Computed values

| Formula | Space group | System | Theory | ΔE vs. the undeformed cell [meV atom⁻¹] | avg. in-plane stress (+ = tension) [GPa] |
|---|---|---|---|---|---|
| niobium nitride | I4_1md, tetragonal | +2% (100) biaxial strain | DFT (PBE) | 18.71 | 13.46 |